Calculated properties

When K$_{2}$Li$_{2}$HfS$_{4}$ [C2/m] is calculated with HSE06 hybrid DFT (remark: doubtful), the electron effective mass is 0.54 m_e.
We ran r2SCAN meta-GGA on Y$_{3}$ScO$_{6}$ [R-3] ((10-10) plane strained biaxially by +1.5%) and found that its electron effective mass is 0.57 m_e.
We ran SCAN on lithium nitrate [R-3c] (ε_[1-100] = +1%, uniaxial) and found that its electron effective mass is 4.06 m_e.
We ran rev-vdW-DF2 on PdPtGe2S6 [Cm] and found that its electron effective mass is 0.49 m_e.
We ran r2SCAN+D3(BJ) on C$_{6}$H$_{6}$In$_{2}$F$_{2}$O$_{4}$ [P-1] (at 2 gigapascals) and found that its electron effective mass is 0.91 m_e.
When tetragonal potassium niobium oxide ((110) plane strained biaxially by +2%) is calculated with DFT (PBEsol) (remark: doubtful), the electron effective mass is 0.40 m_e.
We ran AK13 on RaMnTeO$_{6}$ [P312] (at 4 gigapascals) and found that its electron effective mass is 1.35 m_e.
When Mg$_{2}$MoO$_{5}$ [Cmcm] is calculated with TASK, the electron effective mass is 1.41 m_e.
We ran r2SCAN+D4 on CH$_{6}$N$_{4}$O$_{4}$ [P2$_{1}$/c] (at 6 gigapascals) and found that its electron effective mass is 3.41 m_e.
When C$_{6}$H$_{8}$Br$_{2}$N$_{2}$Ni [P2/c] is calculated with rVV10, the electron effective mass is 1.88 m_e.
When Li$_{2}$CdSiS$_{2}$Se$_{2}$ [Fmm2] is calculated with OFR2, the electron effective mass is 0.24 m_e.
We ran r2SCAN meta-GGA on Tl$_{2}$NbO$_{3}$F [I4mm] (ε_[100] = -1%, uniaxial) (remark: doubtful) and found that its electron effective mass is 0.48 m_e.
We ran r2SCAN meta-GGA on CaPb$_{2}$Te$_{3}$ [C2/c] (remark: doubtful) and found that its electron effective mass is 0.20 m_e.
We ran rev-vdW-DF2 on BI3 [P63/m] (at 2 GPa) and found that its electron effective mass is 0.98 m_e.
We ran DFT-LDA on AlB$_{5}$N$_{5}$As [P-6m2] and found that its electron effective mass is 0.11 m_e.
We ran r2SCAN meta-GGA on tetragonal scheelite BVO ((001) plane strained biaxially by +1.6%) and found that its electron effective mass is 1.17 m_e.
We ran HSE06+D3(BJ) on CH7P7O4 [Pc] (at 4.5 GPa) (remark: doubtful) and found that its electron effective mass is 1.60 m_e.
When Ge4H6Cl10Si4 [P-1] is calculated with rVV10, the electron effective mass is 0.88 m_e.
We ran DFT-LDA on Nb$_{3}$TeBr$_{7}$ [P3m1] (remark: doubtful) and found that its electron effective mass is 1.69 m_e.
When Rb$_{3}$RhH$_{6}$ [Fm-3m] is calculated with TPSS, the electron effective mass is 0.56 m_e.
When CaAl$_{2}$ZrO$_{6}$ [R3] is calculated with DFT (PBEsol) (remark: doubtful), the electron effective mass is 2.03 m_e.
When ordered Mg$_{0.5}$Hg$_{0.25}$Zn$_{0.25}$S [I-42m] (shear strain of +2.25% between the [100] and [001] directions) is calculated with vdW-DF-cx, the electron effective mass is 0.19 m_e.
When Rb$_{2}$CaMgSb$_{2}$ [P-4m2] (ε_[001] = +0.5%, uniaxial) is calculated with PBEsol+D3, the electron effective mass is 0.15 m_e.
When LaAuO2 [Pnnm] (+1% biaxial strain in the (010) plane) is calculated with DFT (PBEsol), the electron effective mass is 0.40 m_e.
When GdCuF$_{6}$ [R-3m] (lattice parameters set to LaCuF$_{6}$ values) is calculated with DFT (PBEsol) (remark: doubtful), the electron effective mass is 1.02 m_e.
When Sn$_{2}$HfS$_{4}$Se$_{2}$ [C2/m] is calculated with SG4 (remark: doubtful: the gap is so narrow that the bands may be inverted), the electron effective mass is 0.94 m_e.
When Sr2CoNbO6 [Fm-3m] is calculated with DFT (PBEsol) (remark: doubtful), the electron effective mass is 0.46 m_e.
When C$_{12}$O$_{12}$Ru$_{4}$S$_{4}$ [I-43m] is calculated with HSE06 hybrid DFT, the electron effective mass is 3.06 m_e.
When ordered W$_{0.75}$Mo$_{0.25}$S$_{2}$ [Imm2] ((010) plane strained biaxially by -3%) is calculated with r2SCAN+D3(BJ) (remark: doubtful), the electron effective mass is 0.49 m_e.
When cadmium aluminate [Imma] is calculated with DFT (PBEsol), the electron effective mass is 0.29 m_e.
We ran r2SCAN meta-GGA on strontium metatantalate [P-31m] ((10-10) plane strained biaxially by +2.4%) (remark: doubtful) and found that its electron effective mass is 1.59 m_e.
When carbon ditelluride [Pa-3] is calculated with HSE06+D3, the electron effective mass is 1.74 m_e.